We ran r²SCAN+D4 on a two-dimensional crystal of Bi2InTe4 [R-3m, rhombohedral] (2-layer) and found that its work function φ is 4.74 eV. We ran PBEsol on the (100) surface of HfCuSi2 [P4/nmm] (7.3 Å film) and found that its work function φ is 4.45 eV. We ran HISS on the (100) surface of YB [Cmcm] (7.0 Å film) and found that its work function φ is 3.85 eV. We ran HSE06 on an InTi5(0 1 0) slab [Amm2, orthorhombic] (7.3 Å thick) and found that its work function φ is 3.33 eV. When a thin film exposing the (001) face of AsLa5P4 (~11 Å slab cut parallel to {110} of the cubic parent structure, with Ce occupying the outermost La sites) is calculated with PBEsol+SOC, the work function φ is 3.37 eV. When an AuGe2LaPd(1 0 0) slab [P4/nmm, tetragonal] (8.8 Å thick) is calculated with PBEsol, the work function φ is 4.10 eV. We ran TASK on a Mo3Si4Zr2(0 1 0) slab [P2_1/c, monoclinic] (13.4 Å thick) and found that its work function φ is 3.14 eV. We ran r²SCAN on a thin film exposing the (100) face of zirconium monosulfide (ZrS) (approximately 9 Å thick, with O on the outermost S sites) and found that its work function φ is 3.20 eV. We ran HSEsol on a Se5SrY4(1 1 0) slab [C2/m, monoclinic] (7.7 Å thick) and found that its work function φ is 3.34 eV. When an AlFe2Pt3(0 1 0) slab [Cmmm, orthorhombic] (11.7 Å thick) is calculated with HISS, the work function φ is 4.69 eV. We ran PBEsol on a Ga2LaNiRu(1 0 0) slab [P4/nmm, tetragonal] (8.7 Å thick) and found that its work function φ is 3.90 eV. We ran PBEsol on a CoS3V(1 0 0) slab [P2_1/m, monoclinic] (11.6 Å thick) and found that its work function φ is 5.62 eV. We ran HSE06 on an AuInSb(11-20) slab [P3m1, trigonal] (12.2 Å thick) and found that its work function φ is 4.47 eV. We ran MS0 on a two-dimensional crystal of Mo2ReS4Se2 [Cm, monoclinic] (1L) and found that its work function φ is 4.07 eV. When the (100) surface of VCo4Ga3 [I4/mmm] (4.0 Å film) is calculated with PBEsol, the work function φ is 4.95 eV. When an Al4Mo(1 1 0) slab [I4/m, tetragonal] (9.3 Å thick) is calculated with PBEsol, the work function φ is 4.09 eV. When a GeLa3Pd3(0 1 0) slab [Imm2, orthorhombic] (6.5 Å thick) is calculated with r²SCAN, the work function φ is 3.14 eV. We ran optB88-vdW on a BPd2(0 1 0) slab [Pnnm, orthorhombic] (10.2 Å thick) and found that its work function φ is 4.63 eV. When a CuRh5(1 1 0) slab [C2/m, monoclinic] (10.2 Å thick) is calculated with AM05, the work function φ is 4.42 eV. When a thin film exposing the (10-10) face of AlLa2Pd6 (thickness ≈ 10 Å, indices referred to the ordered cell) is calculated with PBEsol, the work function φ is 3.37 eV. When the (010) surface of Ru3Pt2Ni [Cm] (4.1 Å film) is calculated with PBEsol, the work function φ is 4.93 eV. We ran HSE06 on the (010) surface of TaW3 [Immm] (9.0 Å film) and found that its work function φ is 4.79 eV. When a thin film exposing the (010) face of Bi7La3 (approximately 13 Å thick, with Sb on the outermost Bi sites) is calculated with r²SCAN, the work function φ is 3.60 eV. When a NSc2(11-20) slab [R-3m, rhombohedral] (9.6 Å thick) is calculated with HSE06, the work function φ is 3.20 eV.